Within r2SCAN, a 2D sheet of ordered Hf0.75Zr0.25SnTe4 is found to have a work function of 5.3 eV.
Within r2SCAN, SrMgInAg [I4/mmm] is found to have a density of states within about 0.4 eV of the Fermi level of 0.447 states/eV per atom.
ordered CdS0.5Se0.5 [P6_3mc] was studied in PET-OMAD-S (machine-learned potential), where its formation energy equals -0.6 eV/atom.
Within r2SCAN, the (010) facet of HfVO4 [Cmmm] (6.6 Å film) is found to have an ionization potential of 5.4 eV.
Pd2Ni5 [C2/m] was studied in PET-OMat-S (machine-learned potential), where its shear modulus (Hill average) equals 70.59 GPa, its Young's modulus (Hill average) equals 188.3 GPa, its Poisson's ratio (Hill average) equals 0.334, its longitudinal speed of sound in a polycrystal equals 5.359 km/s, its transverse speed of sound in a polycrystal equals 2.675 km/s and its elastic Debye temperature equals 388.4 K.
The (010) facet of mohite (Cu2SnS3) (17.1 Å film) was studied in PET-MAD-S 1.6 (machine-learned potential), where its surface energy equals 0.5 J/m2.
ordered Mo0.5W0.5GeSi [I4_1md] was studied in PBEsol, where its formation energy equals -0.3 eV/atom.
Within SCAN, the (001) facet of niningerite (MgS) (10.4 Å film) is found to have an ionization potential of 5.9 eV.